Formula, Symmetry, Functional, V/N [Å^3/atom]
intermetallic Fe5CoNi, R3m, MEAM (force field), 11.6
Be4ZnTe5 (beryllium zinc telluride), R-3m, PET-OMat-S (machine-learned potential), 20.6